HfMoN2 [P-6m2], (11-20) surface, 4.5 Å film / vdW-DF-C09 / density of states within about 0.2 eV of the Fermi energy: 0.548 states/eV per atom
monoclinic SiS₂O₆ [P2₁/c, No. 14] / PBE / CBM effective mass: 0.85 m0
hexagonal palladium(II) selenide (112̄0) surface [P6₃/mmc, No. 194], 5.7 Å thick film / PBEsol / average nearest-neighbor distance: 2.508 Å / slab thickness d between the centres of the outermost atoms: 3.719 Å / shortest interatomic distance: 2.505 Å
monoclinic aluminum tantalate (001) surface [C2/m, No. 12], 6.1 Å thick film / r2SCAN+D3(BJ)-ATM / EA: 2.26 eV
spinel ZnGa2O4 [Fd-3m] / PBEsol / calculated largest energy gap near the Fermi level: 2.502 eV / calculated E_LUMO − E_HOMO: 2.502 eV
hexagonal SnSiC₂ (101̄0) surface [P6₃mc, No. 186], 14.5 Å thick film / MACE-MPA-0+D3(BJ) (machine-learned potential) / surface energy γ: 1.29 J/m^2
tetragonal BaIn₂SiGe [I4mm, No. 107], neutral missing Ge atom, supercell size: 25 atoms / PW91 / density of states within about 0.4 eV of the Fermi energy: 0.405 states/eV per atom
monoclinic Ge₂SiN₄ (010) surface [P2₁/m, No. 11], 7.5 Å thick film / PBE / VBM depth below vacuum: 5.83 eV
InGaAlAs3 [Imm2], (010) surface, 6.2 Å film / PBEsol (remark: doubtful: it includes the strain energy of another functional's geometry) / surface energy γ: 0.71 J/m^2
orthorhombic NaLiO₈Cl₂ [Amm2, No. 38] / PBE / average volume per atom: 13.7 Å^3/atom
orthorhombic TaNb₃O₈ (010) surface [Cmmm, No. 65], 10.4 Å thick film / r2SCAN / E_vac − EF: 3.73 eV
ScBSO2 [Cc] / MACE-MPA-0 (machine-learned potential) / E_f: -2.43 eV atom⁻¹